Computed values

antimony tritelluride, antimony recoil atom, tetradymite structure, primary knock-on atom coordinated by 6 Te, 140-atom simulation cell at 0 K with the r2SCAN+rVV10 lattice, Miller-Bravais recoil direction [-1 0.39 0.61 0.14], 19° from the nearest bond direction, straight-line path passing 1.0 Å from the Te atom 2.8 Å ahead by r²SCAN molecular dynamics => farthest excursion of the struck atom (after a recoil of 18.8 eV) 4.02 Å, farthest excursion of the struck atom (after a recoil of 20.6 eV) 4.27 Å, farthest excursion of the struck atom (after a recoil of 24.8 eV) 4.80 Å, farthest excursion of the struck atom (after a recoil of 27.1 eV) 5.67 Å, farthest excursion of the struck atom (after a recoil of 29.7 eV) 5.92 Å